Compound & Space group & Case & Theory & Remark & Result \\
\hline
gaseous SnH3(vinyl) & - & name: trihydrido(vinyl)tin & ωB97M-V//ωB97X-D3(BJ) & not checked against measurements & IE_v 10.12 eV; AIE (cation rearranges) 7.72 eV \\
diamond cubic Si & Fd-3m & Ga on Si's site next to interstitial Fe, charge 0, spin 3/2, about C3v symmetry, nucleus: Ga with 4 Si at 2.33 to 2.44 Å and 1 Fe at 2.49 Å, part of the defect, 2.49 Å from the atom with the most spin & HSE06 & - & net spin within the atom's Voronoi cell 0.025 electrons; l = 0 projected spin population in the atom's PAW sphere -0.003 electrons; integrated p spin density inside the atomic PAW sphere 0.019 electrons; integrated d spin density inside the atomic PAW sphere 0.006 electrons \\